Computed values

compound, system, functional, remark, result
OH-terminated monoclinic HfO2(001) (7.6 bridging OH nm⁻²), "band of the Hf-O stretch of O bonded to three Hf (mixed with the antisymmetric Hf-O stretch of OH bonded to two Hf; antisymmetric Hf-O stretch of O bonded to three Hf; the higher in wavenumber of 2 such; one mode per cell) at the reacting site after the step O-H* + O-HfCl3* → (O)2HfCl2* + HCl (earlier: HfCl4 binds at O-H and loses Cl as HCl; one surface proton had also moved), 1.1 nm² cell", r2SCAN+rVV10, the product may have lower forms, mean length of the stretching bonds 2.087 Å; Cartesian force constant between the bond's two atoms (along the bond) 6.6 eV/Å²
Q³ α-cristobalite SiO2(101) surface (4.9 SiOH nm⁻²), "band of the O-H stretch of OH bonded to In (one mode per cell) at the reacting site after the step In-O-H* + HfCl4 → In-O-HfCl3* + HCl (earlier: InMe3 binds at O-H and loses Me as CH4, then H2O replaces the grafted group's Me with OH, releasing CH4 (twice)), 1.6 nm² cell", r2SCAN+rVV10, the product may have lower forms, mean length of the stretching bonds 0.961 Å; Cartesian force constant between the bond's two atoms (along the bond) 50.4 eV/Å²
pristine Rh(111) slab, "band of the symmetric Rh-C stretch of CH3 bonded to two Rh (one mode per cell) at the reacting site after the step AlMe3 → AlMe2* + Me*, 1.0 nm² cell", rev-vdW-DF2, the product may have lower forms, mean length of the stretching bonds 2.150 Å
(0001)-oriented β-Si3N4 with 6.0 NH2 and 6.0 NH surface species per nm², "band of the free N-H stretch of hydrogen-bonded NH2 bonded to Hf and Si (one mode per cell) at the reacting site after the step N-HfCl2(NH2)* + NH3 → N-HfCl(NH2)2* + HCl (earlier: HfCl4 binds at N-H and loses Cl as HCl, then NH3 replaces the grafted group's Cl with NH2, releasing HCl), 1.5 nm² cell", rev-vdW-DF2, the product may have lower forms, mean length of the stretching bonds 1.029 Å